First-principles data

PET-OMat-S (machine-learned potential) run on rhombohedral ordered GaP0.2As0.6Sb0.2 in R3m, no. 160 finished: G_Hill = 36.05 GPa, aggregate Young's modulus Y (VRH) = 89.45 GPa, elastic stiffness constant C11 = 109.4 GPa, elastic stiffness constant C12 = 33.50 GPa, elastic stiffness constant C13 = 27.78 GPa, elastic stiffness constant C33 = 120.5 GPa
r2SCAN run on Fe4Si3Ge in Im-3m finished: G_Hill = 107.8 GPa, aggregate Young's modulus Y (VRH) = 283.0 GPa, formation energy referenced to the Pm-3m phases of FeSi and FeGe = 32.84 meV/atom, Voigt-Reuss-Hill Poisson ratio ν_VRH = 0.313, polycrystalline P-wave velocity = 7.271 km s⁻¹, aggregate shear-wave velocity V_S = 3.792 km s⁻¹
SevenNet-0 (machine-learned potential) run on orthorhombic Co2Pd2Ni3 in Imm2, no. 44 finished: G_Hill = 56.61 GPa, aggregate Young's modulus Y (VRH) = 154.8 GPa, Voigt-Reuss-Hill Poisson ratio ν_VRH = 0.367, polycrystalline P-wave velocity = 5.256 km s⁻¹, aggregate shear-wave velocity V_S = 2.409 km s⁻¹, θ_D from elastic constants = 349.9 K
PET-OMat-S (machine-learned potential) run on orthorhombic Ni3Fe3Cu2 in Cmmm, no. 65 finished: G_Hill = 72.15 GPa, aggregate Young's modulus Y (VRH) = 188.4 GPa, Γ-point frequency of the computational cell's topmost phonon branch = 279.1 1/cm, Voigt-Reuss-Hill Poisson ratio ν_VRH = 0.305, polycrystalline P-wave velocity = 5.483 km s⁻¹, aggregate shear-wave velocity V_S = 2.901 km s⁻¹
MACE-MPA-0 (machine-learned potential) run on V2Fe3S4 in Cm finished: G_Hill = 32.82 GPa, aggregate Young's modulus Y (VRH) = 81.55 GPa, Γ-point frequency of the computational cell's topmost phonon branch = 318.0 1/cm, formation energy referenced to the I4/m phases of V5S4 and Fe5S4 = 17.62 meV/atom, Voigt-Reuss-Hill Poisson ratio ν_VRH = 0.242, polycrystalline P-wave velocity = 4.273 km s⁻¹
optPBE-vdW run on 3R-copper scandium oxide finished: G_Hill = 45.47 GPa, aggregate Young's modulus Y (VRH) = 122.7 GPa, elastic stiffness constant C11 = 204.9 GPa, elastic stiffness constant C12 = 64.61 GPa, elastic stiffness constant C13 = 93.33 GPa, elastic stiffness constant C33 = 356.9 GPa
MACE-MPA-0 (machine-learned potential) run on orthorhombic Hf2ZrRu3Ge2Si in Amm2, no. 38 finished: G_Hill = 89.51 GPa, aggregate Young's modulus Y (VRH) = 235.6 GPa, Γ-point frequency of the computational cell's topmost phonon branch = 386.6 1/cm, Voigt-Reuss-Hill Poisson ratio ν_VRH = 0.316, polycrystalline P-wave velocity = 5.618 km s⁻¹, aggregate shear-wave velocity V_S = 2.913 km s⁻¹
SevenNet-l3i5 (machine-learned potential) run on monoclinic LiAgSb2O4 in Pm, no. 6 (remark: doubtful: it relaxed to a cell whose proportions differ from the given one's by over 8%) finished: G_Hill = 9.05 GPa, aggregate Young's modulus Y (VRH) = 23.36 GPa, Γ-point frequency of the computational cell's topmost phonon branch = 635.1 1/cm, formation energy referenced to the P21/m phases of LiSbO2 and AgSbO2 = 16.62 meV/atom, Voigt-Reuss-Hill Poisson ratio ν_VRH = 0.290, polycrystalline P-wave velocity = 2.465 km s⁻¹
PET-MAD-S 1.6 (machine-learned potential) run on Cu8In in I4/mmm finished: G_Hill = 48.68 GPa, aggregate Young's modulus Y (VRH) = 128.9 GPa, elastic stiffness constant C11 = 203.5 GPa, elastic stiffness constant C12 = 56.91 GPa, elastic stiffness constant C13 = 105.1 GPa, elastic stiffness constant C33 = 156.3 GPa
PET-OMat-S (machine-learned potential) run on rhombohedral La2AsBi in R-3m, no. 166 finished: G_Hill = 28.52 GPa, aggregate Young's modulus Y (VRH) = 72.64 GPa, elastic stiffness constant C11 = 87.72 GPa, elastic stiffness constant C12 = 30.57 GPa, elastic stiffness constant C13 = 41.59 GPa, elastic stiffness constant C33 = 77.99 GPa
PET-OMAD-S (machine-learned potential) run on monoclinic ordered Zr2.5Ti0.5Sn in Pm, no. 6 finished: G_Hill = 48.92 GPa, aggregate Young's modulus Y (VRH) = 126.8 GPa, Γ-point frequency of the computational cell's topmost phonon branch = 210.5 1/cm, formation energy referenced to the Pmmn phases of Ti3Sn and Zr3Sn = 15.75 meV/atom, Voigt-Reuss-Hill Poisson ratio ν_VRH = 0.296, polycrystalline P-wave velocity = 4.789 km s⁻¹
PET-MAD-S 1.6 (machine-learned potential) run on tetragonal LaPt2ZnSi in P4/nmm, no. 129 finished: G_Hill = 22.69 GPa, aggregate Young's modulus Y (VRH) = 64.04 GPa, elastic stiffness constant C11 = 172.5 GPa, elastic stiffness constant C12 = 74.67 GPa, elastic stiffness constant C13 = 108.6 GPa, elastic stiffness constant C33 = 156.4 GPa
SevenNet-l3i5 (machine-learned potential) run on monoclinic Rb2TeO2F4 in C2/m, no. 12 finished: G_Hill = 5.47 GPa, aggregate Young's modulus Y (VRH) = 14.71 GPa, Voigt-Reuss-Hill Poisson ratio ν_VRH = 0.344, polycrystalline P-wave velocity = 2.375 km s⁻¹, aggregate shear-wave velocity V_S = 1.158 km s⁻¹, θ_D from elastic constants = 146.8 K
EAM (force field) run on hexagonal CoNiCu2 in P-6m2, no. 187 finished: G_Hill = 63.19 GPa, aggregate Young's modulus Y (VRH) = 163.5 GPa, elastic stiffness constant C11 = 241.0 GPa, elastic stiffness constant C12 = 111.0 GPa, elastic stiffness constant C13 = 59.55 GPa, elastic stiffness constant C33 = 250.7 GPa
MACE-MPA-0 (machine-learned potential) run on rhombohedral Y2O3 (yttrium sesquioxide) in R-3c, no. 167 finished: G_Hill = 59.66 GPa, aggregate Young's modulus Y (VRH) = 155.9 GPa, elastic stiffness constant C11 = 239.5 GPa, elastic stiffness constant C12 = 123.9 GPa, elastic stiffness constant C13 = 84.47 GPa, elastic stiffness constant C33 = 172.4 GPa [lab value: Y2O3 (Ia-3): shear modulus = 65 GPa, Young's modulus = 171.91 GPa (ceramic, dynamic elastic sphere resonance)]
PET-MAD-S 1.6+D3(BJ) (machine-learned potential) run on orthorhombic Fr3KBr3Cl in Amm2, no. 38 (remark: doubtful: it relaxed to a cell whose proportions differ from the given one's by over 8%) finished: G_Hill = 3.64 GPa, aggregate Young's modulus Y (VRH) = 9.89 GPa, Γ-point frequency of the computational cell's topmost phonon branch = 109.4 1/cm, formation energy referenced to the Cmmm phases of Fr3KBr4 and Fr3KCl4 = 2.502 meV/atom, Voigt-Reuss-Hill Poisson ratio ν_VRH = 0.359, polycrystalline P-wave velocity = 1.913 km s⁻¹